First-principles data

Compound, Symmetry, System, Method, Thermoelectric power at 600 K and a carrier density of 1e+18 cm⁻³ [μV/K], Thermoelectric power at 600 K and a carrier density of 1e+19 cm⁻³ [μV/K], Thermoelectric power at 600 K and a carrier density of 1e+20 cm⁻³ [μV/K], Thermoelectric power at 600 K and a carrier density of 1e+21 cm⁻³ [μV/K]
rhombohedral O₁₁Ta₂W₂, R-3m, electrons in the conduction band, r2SCAN + spin-orbit coupling, -566, -370, -187, -86